Q: What does PET-OMat-S (machine-learned potential) give for MgAuAs (P63/mmc) (remark: without LO-TO splitting)?
A: The highest-frequency Γ mode without LO–TO splitting is 193 1/cm.

Task: estimate the GW (G₀W₀@r²SCAN) result for In3Al2PSb4 (C2) (+3% biaxial strain in the (001) plane).
Answer: calculated electronic band gap 0.81 eV